{"formula": "Mg2SnSiN4", "sg": "I-42m", "xc": "r2SCAN", "hole effective mass (harmonic mean over directions) [mₑ]": 1.377}
{"formula": "Hf2CN4", "sg": "P-3m1", "case": "(0001)-plane biaxial strain: +3%, cell clamped out of plane", "xc": "LDA", "hole effective mass (harmonic mean over directions) [mₑ]": 1.078, "strain-induced change in total energy [meV atom⁻¹]": 24.76, "average in-plane stress (σ_xx + σ_yy)/2 (tensile > 0) [GPa]": 11.16}
{"formula": "C18H12P4", "sg": "P-1", "xc": "r2SCAN+D3(BJ)", "hole effective mass (harmonic mean over directions) [mₑ]": 1.450}
{"formula": "Cs2Na2HfTe4", "sg": "C222", "xc": "MN15-L", "hole effective mass (harmonic mean over directions) [mₑ]": 1.002}
{"formula": "RbKCdO2", "sg": "I4mm", "case": "(001) biaxial strain, ε = +1.5%", "xc": "PBEsol", "hole effective mass (harmonic mean over directions) [mₑ]": 2.071, "median energy of optical transitions [eV]": 5.486, "strain-induced change in total energy [meV atom⁻¹]": 1.061, "average in-plane stress (σ_xx + σ_yy)/2 (tensile > 0) [GPa]": 0.596}
{"formula": "InAl5P5Sb", "sg": "Cm", "xc": "AM05", "remark": "doubtful", "hole effective mass (harmonic mean over directions) [mₑ]": 0.286}
{"formula": "Li2HgGeS3Se", "sg": "Cm", "xc": "AM05", "remark": "doubtful", "hole effective mass (harmonic mean over directions) [mₑ]": 1.083}
{"formula": "Hf2SnSiO8", "sg": "P2/m", "xc": "TPSS", "hole effective mass (harmonic mean over directions) [mₑ]": 1.850}
{"formula": "vacancy-ordered double perovskite K2SnBr6", "sg": "Fm-3m", "xc": "SCAN", "remark": "doubtful", "hole effective mass (harmonic mean over directions) [mₑ]": 1.132}
{"formula": "cubic perovskite NaTaO3", "xc": "HSE06", "remark": "doubtful", "hole effective mass (harmonic mean over directions) [mₑ]": 1.539}
{"formula": "ordered Sn1.5Si1.5N4", "sg": "Pm", "xc": "PBEsol+D3(BJ)", "remark": "doubtful", "hole effective mass (harmonic mean over directions) [mₑ]": 2.277}
{"formula": "MgCd2Zn4Te7", "sg": "R3m", "case": "(0001) biaxial strain, ε = +1.5%", "xc": "PBEsol", "hole effective mass (harmonic mean over directions) [mₑ]": 0.224, "strain-induced change in total energy [meV atom⁻¹]": 3.223, "average in-plane stress (σ_xx + σ_yy)/2 (tensile > 0) [GPa]": 1.188}
{"formula": "C5H8Se3", "sg": "C2/c", "case": "same cell size and shape as C5H8Te3", "xc": "r2SCAN+rVV10", "hole effective mass (harmonic mean over directions) [mₑ]": 2.798}
{"formula": "RbSbF4", "sg": "C2", "case": "on the lattice of CsSbF4", "xc": "HSE06", "remark": "doubtful", "hole effective mass (harmonic mean over directions) [mₑ]": 8.778}
{"formula": "TlNiAlF6", "sg": "P312", "xc": "r2SCAN", "remark": "doubtful", "hole effective mass (harmonic mean over directions) [mₑ]": 8.696}
{"formula": "BaHfAs2O8", "sg": "P-3m1", "xc": "AM05", "hole effective mass (harmonic mean over directions) [mₑ]": 1.868}